Calculated properties

* Re3Ir (I4/mmm), +2% biaxial strain in the (001) plane: r2SCAN lattice parameter a 3.953 Å, cell parameter along the c axis 7.612 Å, ρ_calc 20.97 g cm⁻³, average nearest-neighbor distance 2.744 Å, shortest Ir–X distance (X in the first shell) 2.744 Å, distance from iridium to the furthest atom in its first coordination sphere 2.795 Å
* rhombohedral cobalt nickel silicide CoNiSi4 (R-3m): PBEsol lattice parameter a 3.769 Å, cell parameter along the c axis 37.07 Å, ρ_calc 5.025 g cm⁻³, average nearest-neighbor distance 2.281 Å
* hexagonal Mg-Bi compound MgBi (P-6m2), biaxial ε∥ = -1%, (0001) plane: PBEsol lattice parameter a 3.610 Å, cell parameter along the c axis 4.689 Å, ρ_calc 7.318 g cm⁻³, average nearest-neighbor distance 3.137 Å, shortest Bi–X distance (X in the first shell) 3.137 Å, distance from bismuth to the furthest atom in its first coordination sphere 3.137 Å
* Ga3AlB2N6 (Cm), at 10 GPa: r2SCAN lattice parameter a 10.98 Å, b 2.935 Å, cell parameter along the c axis 6.922 Å, ρ_calc 5.271 g cm⁻³, average nearest-neighbor distance 1.682 Å, shortest Al–X distance (X in the first shell) 1.766 Å
* monoclinic strontium lanthanum manganese oxide Sr4LaMn5O15 (C2/m): PBE+U lattice parameter a 16.49 Å, b 5.486 Å, cell parameter along the c axis 6.720 Å, lattice parameter β (conventional cell) 105.9 deg
* Li4Fe3CoO8 (R-3m), -0.5% uniaxial strain along [0001]: PBEsol lattice parameter a 5.772 Å, cell parameter along the c axis 14.33 Å, ρ_calc 4.606 g cm⁻³, average nearest-neighbor distance 1.996 Å, shortest Co–X distance (X in the first shell) 1.934 Å, distance from cobalt to the furthest atom in its first coordination sphere 1.934 Å
* Tl3BiF6 (Fm-3m), at 1 GPa: PBE lattice parameter a 9.711 Å, ρ_calc 6.789 g cm⁻³, average nearest-neighbor distance 2.528 Å, shortest Bi–X distance (X in the first shell) 2.258 Å, distance from bismuth to the furthest atom in its first coordination sphere 2.258 Å, relative volume change -3.158 %
* hexagonal close-packed Ir, external pressure of 10 GPa: r2SCAN lattice parameter a 2.712 Å, cell parameter along the c axis 4.395 Å, ρ_calc 22.79 g cm⁻³, average nearest-neighbor distance 2.699 Å, shortest Ir–X distance (X in the first shell) 2.699 Å, distance from iridium to the furthest atom in its first coordination sphere 2.712 Å [measured: Ir (cubic, Fm-3m) at ambient pressure: density = 22.5 g/cm³]
* AlB7N8 (Imm2): PBE+D3(BJ) lattice parameter a 2.577 Å, b 25.98 Å, cell parameter along the c axis 4.532 Å, ρ_calc 2.350 g cm⁻³, average nearest-neighbor distance 1.477 Å, shortest Al–X distance (X in the first shell) 1.614 Å
* NaMoS3 (Pm-3m), at 3 GPa: LDA lattice parameter a 4.614 Å, ρ_calc 3.636 g cm⁻³, average nearest-neighbor distance 2.498 Å, shortest S–X distance (X in the first shell) 2.307 Å, distance from sulfur to the furthest atom in its first coordination sphere 2.307 Å, relative volume change -2.849 %
* orthorhombic cobalt copper gallium antimonide CoCuGaSb (Pmc2_1), biaxial ε∥ = +2%, (001) plane: PBEsol lattice parameter a 3.710 Å, b 5.981 Å, cell parameter along the c axis 5.543 Å, ρ_calc 8.476 g cm⁻³, average nearest-neighbor distance 2.438 Å, shortest Ga–X distance (X in the first shell) 2.359 Å
* Cu2Si (P63/mmc), at 6 GPa: r2SCAN lattice parameter a 4.013 Å, cell parameter along the c axis 5.080 Å, ρ_calc 7.273 g cm⁻³, average nearest-neighbor distance 2.391 Å, first-shell ⟨d⟩ at the Cu site 2.587 Å
* orthorhombic W5GeSi2 (Ima2), biaxial ε∥ = +1.2%, (100) plane: PBEsol lattice parameter a 4.902 Å, b 9.775 Å, cell parameter along the c axis 9.787 Å, ρ_calc 14.84 g cm⁻³, average nearest-neighbor distance 2.530 Å, shortest W–X distance (X in the first shell) 2.451 Å
* ErCo4In6 (I-42m): PBE lattice parameter a 6.698 Å, cell parameter along the c axis 9.631 Å
* orthorhombic titanium tungsten oxide TiWO5 (Pmn2_1), biaxial ε∥ = +1.6%, (001) plane: PBE lattice parameter a 3.862 Å, b 4.003 Å, cell parameter along the c axis 12.50 Å, ρ_calc 5.358 g cm⁻³, average nearest-neighbor distance 1.803 Å, shortest O–X distance (X in the first shell) 1.677 Å
* Fe2TlSb2 (I4cm): PBE lattice parameter a 7.040 Å, cell parameter along the c axis 8.542 Å